Q: What does r2SCAN+rVV10 give for the etch step (*Ge)2(*SiH)Ge• + C2F6(g) → (*Ge)2(*SiH)GeF + CF3(CF2)(g) (the dangling bond taking F from C2F6) on Si0.5Ge0.5(100)-(2×1), with one H on each dimer atom (1.22 nm² cell) (remark: one random arrangement of the alloy)?
A: The ZPE(TS) − ZPE(adsorbed reactant) is -0.09 eV, the ZPE correction to E_TS (referenced to the separated reactants) is -0.08 eV, the ΔE_ZPE of adsorption into the pre-reaction state is 0.01 eV and the zero-point correction ΔE_ZPE to the energy of reaction from isolated reactants to isolated products is -0.07 eV.

Q: What does r2SCAN-D4/SMD//B3LYP-D4 give for the aqueous oxidation of the Ge-Ge bond of GeH(GeH3)2-GeH3 (a cluster model of germanium) by peracetic acid with HF (3 further explicit waters, etchant at 1 mol/L, its parts already together, one-step oxidation) (remark: this method missed its lab check; another saddle is lower in this method; B3LYP-D4 and ωB97M-V disagree, so the saddle may be misplaced; ωB97M-V's barriers for Ge and SiGe are far above those from measured etch rates)?
A: The Gibbs free energy of activation ΔG‡ at 25 °C for the greatest climb from the reactants or any previously reached minimum is 95.1 kJ/mol and the log10 of the pseudo-first-order Eyring rate constant per bond in s⁻¹ at 25 °C and 1 mol/L preassociated etchant is -3.9.

Task: estimate the HSE06 + one-dimensional multiphonon theory result for Au on Al's site in alpha-Al2O3 [R-3c] (net spin 1 μB at charge -1 and 0 μB at charge -2) (remark: such values missed their lab check badly, and real capture can be far faster).
Answer: electron capture cross-section σ_n at room temperature via direct multiphonon emission, defect charge q = -1 before capture 4.2e-24 cm², electron capture cross-section σ_n at 450 K via direct multiphonon emission, defect charge q = -1 before capture 9.3e-23 cm², electron capture coefficient C_n at room temperature by direct multiphonon capture, initial charge state -1 8e-17 cm³/s and thermal activation energy of σ_n near 300 K, electron capture at q = -1 0.18 eV

Task: estimate the transition-state theory on HSE06-D3(BJ)//r2SCAN+rVV10 result for the reaction O-H* + CoCp2 → O-Co(C5H5)* + CpH (first ligand exchange) on hydroxylated monoclinic-phase HfO2 (-111), OH site density 2.3 per nm² terminal plus 2.3 per nm² bridging (slab model with a 1.31 nm² lateral cell) (remark: r2SCAN+rVV10 missed its lab check on barriers; a higher saddle may lie on the way; a spin crossing wasn't calculated; the barrier may be largely the molecule's release from another site).
Answer: log k (base 10, s⁻¹) referenced to the adsorbed state, T = 100 °C -1.1, log k (base 10, s⁻¹) referenced to the adsorbed state, T = 200 °C 2.0, log k (base 10, s⁻¹) referenced to the adsorbed state, T = 300 °C 4.0 and log k (base 10, s⁻¹) referenced to the adsorbed state, T = 400 °C 5.4

Task: estimate the LC-ωPBE-D3(BJ)/SMD//B3LYP-D4 result for the aqueous cleavage of the Si-H bond of Si(SiH3)F2-H (a cluster model of silicon) by OH⁻ with N(CH3)4⁺ (3 further explicit waters, etchant at 1 mol/L, its parts already together, an alternative to the lowest path found, associative path) (remark: this method missed its lab check; rough, as a constrained structure stands in for a saddle).
Answer: Gibbs free energy of activation ΔG‡ at 25 °C for the greatest climb from the reactants or any previously reached minimum 75.7 kJ/mol

Task: estimate the harmonic transition-state theory on RPBE//rev-vdW-DF2 result for Ir(CH2CHCH2)(CO)3_ads → Ir(CO)3_ads + CH2CHCH2_ads on the Ir(111) slab (areal density of preadsorbed CH2CHCH2 = 3.1 nm⁻²) (slab area 1.61 × 10⁻¹⁴ cm² per cell) (remark: the barrier may be far too high, as the path may not begin at the reactant's lowest pose; may be too fast, as any rise to the separated fragments isn't counted).
Answer: common logarithm of the reaction probability per surface collision from the gas phase at 300 °C, layer blocking not included -16.5

Q: What does r2SCAN+rVV10 give for an adatom of Ge on free-standing monolayer 2H-MoSe2 (remark: such values missed their lab check)?
A: The (+2/+1) charge transition level above the VBM is 0.03 eV, the (+2/+1) charge transition level below the CBM is 1.54 eV, the vacuum-referenced (+2/+1) charge transition level is -5.55 eV, the (+1/0) charge transition level above the VBM is 0.64 eV, the (+1/0) charge transition level below the CBM is 0.93 eV and the vacuum-referenced (+1/0) charge transition level is -4.94 eV.

Task: estimate the ωB97M-V//r2SCAN+rVV10 result for a neutral P atom on Sb's site in clean InSb(110) (1.80 nm² cell) (remark: r2SCAN+rVV10 missed its lab check).
Answer: segregation energy, 6th atomic layer → first (top) atomic layer (negative = favourable) 0.15 eV, E(layer 2) − E(layer 6) -0.08 eV, E_seg(6→3), negative = favourable 0.06 eV and segregation energy from the sixth to the fourth atomic layer, negative if favourable -0.01 eV

Q: What does r2SCAN molecular dynamics give for the recoil ejection of H from the surface of β-Si3N4(0001) surface with 6.0 OH/nm² and 6.0 NH/nm² (H bonded to 1 surface N atom and 0.69 Å lower than the highest atom, initial velocity along the outward normal, 1.50 nm² supercell, T = 0 K) (remark: not checked against measurements)?
A: The estimated asymptotic outward kinetic energy of H for an initial recoil energy of 5.403 eV is 0.21 eV and the estimated asymptotic outward kinetic energy of H for an initial recoil energy of 7.103 eV is 2.00 eV.

Q: What does GGA-PBEsol give for the S_Ta defect in body-centered cubic tantalum (remark: this method missed its lab check)?
A: The ΔE_f at a hydrostatic volume change ΔV/V_0 = -1.5% is -42 meV, the ΔE_f at a hydrostatic volume change ΔV/V_0 = +1.5% is 22 meV, the formation energy at -1% strain under [100] uniaxial stress relative to the unstrained crystal, energetically most favourable orientation is -16 meV and the formation energy at +1% strain under [100] uniaxial stress relative to the unstrained crystal, energetically most favourable orientation is -8 meV.

Q: What does r2SCAN with semicore states give for an In atom (bonded to 5 O at 2.07 to 2.21 Å) in amorphous In-Zn oxide (In:Zn = 5:1) (defect-free, quenched sample 7) (remark: such values missed their lab check, which had only other elements; a learned potential made the glass)?
A: The nuclear quadrupole interaction constant C_Q(¹¹⁵In) is 224 MHz.

Q: What does r2SCAN-D4/SMD//B3LYP-D4 give for SiH2(OH)-SiH3 + CH3CO3H + HF in water, oxidation at the Si-Si bond (cluster model of silicon) (3 more explicit waters, c(etchant) = 1 mol/L, etchant preassembled, oxidation in multiple steps) (remark: this method missed its lab check; the change with temperature is unreliable)?
A: The log10 of the pseudo-first-order Eyring rate constant per bond in s⁻¹ at 80 °C and 1 mol/L preassociated etchant is 3.0.